At the DFT (r2SCAN) level, V_O near the a-HfO2/a-InGaZn4O7 interface (d = 2.9 Å from interface 2 into a-InGaZn4O7, first shell 1 Ga / 3 Zn, EF = EV (a-InGaZn4O7), μ ref. O2 molecule) (remark: one site in one model; a lower structure may be missing; not checked against measurements) shows a defect formation energy in charge state +2 of -0.24 eV.